r2SCAN+rVV10 run on Cu(111) (clean surface), reaction [C4H9S]* + AlEt3 → Et* + [C4H9S]AlEt2 (AlEt3 = triethylaluminium) at a full inhibitor layer of butanethiol (bound by BuSH → C4H9S* + ½ H2; 6.1 per nm²), 1.48 nm² cell (remark: a surface atom is drawn up, over an unknown barrier; an inhibitor lifts off the surface, over an unknown barrier; an unconfirmed saddle) finished: reacting Al-S distance at the transition state = 2.26 Å, reacting Al-C distance at the transition state = 2.32 Å, reacting C-Cu distance at the transition state = 2.15 Å